{"formula": "As2S3", "sg": "P63", "case": "temperature: 600, bands: hse06, carriers: electrons, doping: 21", "xc": "perturbation theory (r²SCAN)", "AMSET input high-frequency relative permittivity": 6.3}
{"formula": "AgCuAl2Te4", "sg": "I-42m", "case": "temperature: 600, bands: hse06, carriers: electrons, doping: 19", "xc": "perturbation theory (r²SCAN)", "AMSET input high-frequency relative permittivity": 8.2}
{"formula": "SnSb2Te4", "sg": "P63mc", "case": "temperature: 600, bands: hse06, carriers: holes, doping: 19", "xc": "perturbation theory (r²SCAN)", "AMSET input high-frequency relative permittivity": 36.3}
{"formula": "NaGe3P3", "sg": "Pmc2_1", "case": "temperature: 300, bands: hse06, carriers: holes, doping: 19", "xc": "perturbation theory (r²SCAN)", "AMSET input high-frequency relative permittivity": 8.6}
{"formula": "Ga4SnTe9", "sg": "P4", "case": "temperature: 600, bands: hse06, carriers: electrons, doping: 19", "xc": "perturbation theory (r²SCAN)", "AMSET input high-frequency relative permittivity": 12.9}
{"formula": "Hg2W3MoSe6S2", "sg": "P-3m1", "case": "temperature: 600, bands: hse06, carriers: electrons, doping: 19", "xc": "perturbation theory (r²SCAN)", "AMSET input high-frequency relative permittivity": 13.9}
{"formula": "NaPb2LaSe4", "sg": "Imma", "case": "temperature: 600, bands: hse06, carriers: holes, doping: 19", "xc": "perturbation theory (r²SCAN)", "AMSET input high-frequency relative permittivity": 9.8}
{"formula": "BaSrMgP2", "sg": "Cmc21", "xc": "perturbation theory (r²SCAN)", "AMSET input high-frequency relative permittivity": 7.4}